Simulation summary

monoclinic NaOH (space group P21/m), (010) surface, 8.4 Å film by DFT (PBEsol) -> calculated bandgap energy 2.71 eV
BiSb3STe3Se2 (space group Cm) by r2SCAN+D3(BJ) -> calculated bandgap energy 0.17 eV